{"formula": "Nd3N2SeBr", "sg": "Pnma", "xc": "r2SCAN+D4", "remark": "4f moments left out", "magnetic moment per atom [μB per atom]": 0.00}
{"formula": "monoclinic Ga₂AlAsTe₃", "sg": "Pc", "xc": "r2SCAN+rVV10", "volume per atom [Å^3/atom]": 28.3}
{"formula": "perovskite ScVO₃", "xc": "DFT (r2SCAN)", "remark": "the magnetic order is undecided", "largest atom-resolved magnetic moment [Bohr magnetons]": 1.48, "saturation magnetisation μ_0M_s [T]": 0.00, "energy gain of the FM state over the most stable alternative spin configuration [meV per magnetic atom]": 0.0}
{"formula": "rhombohedral Ti₆Al₇", "sg": "R3̄m", "xc": "DFT (r2SCAN)", "γ (most stable face and termination) [J m⁻²]": 1.54, "Φ (lowest-energy face, lowest-energy termination) [eV]": 4.72}
{"formula": "rhombohedral CaCrTi(PO₄)₃", "sg": "R3c", "xc": "r2SCAN+U", "bulk elastic modulus [GPa]": 140}
{"formula": "monoclinic CsHg₂Br₅", "sg": "P2₁/m", "case": "(001) surface", "xc": "DD-RSH-CAM, as a correction to r2SCAN+rVV10", "remark": "about 0.3 eV more on a face of like energy", "DD-RSH-CAM electron affinity [eV]": 3.68, "IP (DD-RSH-CAM, most stable surface) [eV]": 7.86}
{"formula": "monoclinic TlSbP₂Se₆", "sg": "P2₁", "xc": "r2SCAN+rVV10", "bulk elastic modulus [GPa]": 21}
{"formula": "orthorhombic Ca₂ZnAs₂", "sg": "Ibam", "xc": "DFT (r2SCAN)", "ρ_calc [g/cm^3]": 4.15, "E_hull (compound itself excluded from the hull) [meV/atom]": 37, "cohesive energy per atom [eV per atom]": 3.40}
{"formula": "spinel MgRh₂O₄", "sg": "Fd3̄m", "xc": "a fit to the RPA's screening (on r2SCAN's bands)", "screening parameter [Å⁻¹]": 1.43}
{"formula": "Ir6ZnGa5", "sg": "Immm", "xc": "DFT (r2SCAN)", "bulk elastic modulus [GPa]": 247}
{"formula": "rhombohedral Zr₈C₅", "sg": "R3̄m", "xc": "DFT (r2SCAN)", "ρ_calc [g/cm^3]": 6.27, "E_hull (compound itself excluded from the hull) [meV/atom]": 26, "cohesive energy per atom [eV per atom]": 7.26, "DOS at the Fermi level [per eV per atom]": 0.30}
{"formula": "honeycomb layered Na₃BiNi₂O₆", "case": "(131) surface", "xc": "r2SCAN+U", "VBM depth below vacuum [eV]": 4.56}
{"formula": "tetragonal Th₅Si₄", "sg": "P4₁2₁2", "case": "(001) surface", "xc": "DFT (r2SCAN)", "E_surf [J m⁻²]": 1.25}
{"formula": "tetragonal Cu₃TiS₄", "sg": "I4̄2m", "xc": "r2SCAN+rVV10", "magnetic moment per atom [μB per atom]": 0.11}
{"formula": "Be2Sn2AsP3", "sg": "C2", "xc": "hybrid DFT (HSE06)", "volume per atom [Å^3/atom]": 20.3}
{"formula": "monoclinic ordered NiSn₀.₂₅Ge₀.₇₅", "sg": "P2₁/m", "xc": "DFT (r2SCAN)", "shear modulus μ [GPa]": 59, "Young modulus [GPa]": 156}